At the DFT (r2SCAN) level, Al2S2Se (I41md) shows a mean atomic volume of 24.5 Å³/atom.
According to DFT (PBEsol), a (100)-oriented surface of Pt-Au-Zn compound Pt2AuZn6 (C2/m) (film thickness 8.1 Å) has a surface energy σ of 1.56 J m-2.
At the DFT (PBEsol) level, Cs2Li2TiSe4 (cesium lithium titanium selenide) (C222) shows a mean atomic volume of 29.5 Å³/atom.
According to DFT (r2SCAN), a Sb-for-Ge substitution (next to 4 Pt) in Ti4Pt3NiGe4 (titanium platinum nickel germanide) (Amm2) (substitution level 1/8) has a substitution energy E_sub of 0.86 eV.
According to PET-OMat-S (machine-learned potential), CoNi7 (Fm-3m) has a bulk modulus B of 195 GPa.
At the r2SCAN+D3(BJ) level, a two-dimensional (2D) nanosheet of Cu2TeBr6 (R-3) (layer count 1) shows an E_form of -0.47 eV atom⁻¹.
At the DFT (r2SCAN) level, a neutral Ga-on-Y antisite (next to 3 Ga and 4 Pt) in Y4PtGa3 (P1) (32-atom cell) shows a DOS within ~0.4 eV of EF of 0.659 states/eV per atom.
According to DFT-LDA, a Hg-for-In substitution (site 1 of 2) in monoclinic InVO4 (C2/m) (substitution level 1/4) has a net spin magnetization integrated over the cell of 1 μB and a largest single-site spin moment (m_max) of 0.180 μB.
At the DFT (r2SCAN) level, a (010)-oriented surface of Ag2MnCr2S6 (silver manganese chromium sulfide) (C2/m) (film thickness 5.1 Å) (remark: doubtful: the cell's symmetry or starting geometry may have kept it from a lower structure) shows an average nearest-neighbor distance of 2.306 angstrom, a slab thickness between the outermost nuclei of 3.427 angstrom and a shortest interatomic distance of 2.261 angstrom.
At the PET-OMAD-S (machine-learned potential) level, Ta3TiV6Cu2 (R3m) shows a S-wave velocity of the polycrystalline material of 2.538 km/s and a Debye temperature derived from elastic moduli of 350.7 K.
At the hybrid DFT (HSE06) level, a neutral Ir vacancy (site 1 of 4) in Sc-Zr-Ir compound Sc2ZrIr9 (P4/mmm) (supercell of 24 atoms) shows a DOS within ~0.4 eV of EF of 0.685 states/eV per atom.
According to DFT (r2SCAN), a (100)-oriented film of SrPd2Sb2 (strontium palladium antimonide) (thickness of about 14 Å, with substitution of the outermost Pd by Ni) has a vacuum work function of 3.97 eV.
According to mBEEF, a neutral La vacancy in LaAs5 (lanthanum arsenide) (P21/m) (arsenic-rich, 36 atoms/cell) (remark: doubtful: it includes the strain energy of another functional's geometry) has a defect formation enthalpy ΔHf of 1.41 eV.
According to hybrid DFT (HSE06), a (010)-oriented surface of Sc5Se4S (Immm) (film thickness 5.3 Å) has a vacuum work function of 3.26 eV.
At the hybrid DFT (HSE06) level, the (110) surface of Co3Si (Cmcm) (14.2 Å film) (remark: doubtful: the cells may be in different spin or electronic states, so their differences needn't come from the stated change) shows a vacuum work function of 4.23 eV.
According to DFT (PBEsol), Sn substituting for Al in Y3AlC3 (Pmma) (1 in 4) has a DOS within ~0.4 eV of EF of 0.308 states/eV per atom.
According to SevenNet-l3i5 (machine-learned potential), Ir2InO6 (iridium indium oxide) (P-31m) (remark: without LO-TO splitting) has a maximum zone-center phonon frequency (no LO-TO splitting) of 620 cm⁻¹.
At the MACE-MPA-0 (machine-learned potential) level, the Sc-Zr-Co compound ScZr4Co5 (P4/mmm) shows a lowest zone-centre optic mode frequency (negative when imaginary) of 43.53 cm⁻¹.
At the hybrid DFT (HSE06) level, a Mg-for-Be substitution in Sr3BeN2O (P4/mmm) (substitution level 1/4) shows a computed widest gap in the density of states around EF of 1.490 eV and a computed gap between the highest occupied and lowest unoccupied levels of 1.490 eV.
At the DFT (r2SCAN) level, a (11-20)-oriented surface of CsPo (P63/mmc) (film thickness 6.2 Å) shows a surface energy σ of 0.21 J m-2.
According to hybrid DFT (HSE06), a neutral Se self-interstitial in Be2Zn3SSe4 (I-4m2) (supercell of 50 atoms) has a greatest distance moved by any host atom of 1.108 angstrom.
At the DFT (PBEsol) level, a neutral B interstitial defect in Sr-Cu compound SrCu (Pnma) (supercell of 32 atoms) shows a DOS within ~0.4 eV of EF of 0.571 states/eV per atom.
According to DFT-LDA, a S-for-O substitution (site 7 of 9) in La2W2O9 (lanthanum tungsten oxide) (P-1) (substitution level 1/18) has a computed widest gap in the density of states around EF of 2.780 eV and a computed gap between the highest occupied and lowest unoccupied levels of 2.780 eV.
According to hybrid DFT (HSE06), a H-for-O substitution (site 1 of 2) in SiO2 (P6322) (substitution level 1/24) has a cell parameter a of 5.093 angstrom, a c lattice constant of 8.665 angstrom, a mean dopant–neighbour distance over the 2 closest atoms of 1.781 angstrom and a relative change in mean atomic volume of 1.338 %.
At the DFT (r2SCAN) level, a P-for-C substitution (site 3 of 3) in Hf4Ti4C5 (hafnium titanium carbide) (R3m) (substitution level 1/10) shows a DOS within ~0.4 eV of EF of 0.419 states/eV per atom.
According to DFT (PBEsol), the (010) surface of Pb4SnS2Se3 (Cm) (8.5 Å film) has an ionization potential (IP) of 4.48 eV.
According to DFT (r2SCAN), a neutral H interstitial defect in Sr-Ca-Al-Sn compound Sr3Ca2Al5Sn (P-6m2) (supercell of 33 atoms) has a DOS within ~0.4 eV of EF of 0.409 states/eV per atom.
At the DFT (r2SCAN) level, the Hf-Ag-Zn compound HfAgZn (P-62m) (remark: without LO-TO splitting) shows a maximum zone-center phonon frequency (no LO-TO splitting) of 185 cm⁻¹.
According to HSE06+D3(BJ), a neutral Te-on-Ti antisite defect in TiTe2 (titanium telluride) (R-3m) (supercell of 36 atoms) has a DOS within ~0.4 eV of EF of 0.312 states/eV per atom.
According to DFT-LDA, the Co-Pd-Ni compound Co7Pd4Ni3 (P3m1) has a DOS within ~0.4 eV of EF of 1.180 states/eV per atom, a spin polarisation near the Fermi level of -58.75 % and a largest single-site spin moment (m_max) of 1.851 μB.
According to hybrid DFT (HSE06), a (100)-oriented surface of Mg2AgAlSe4 (magnesium silver aluminum selenide) (I-42m) (film thickness 8.9 Å) has a computed Eg (direct) of 2.257 eV.
According to DFT (PBEsol), the (100) surface of Nb3Si2 (P4/mbm) (13.4 Å film) has a surface energy σ of 2.70 J m-2.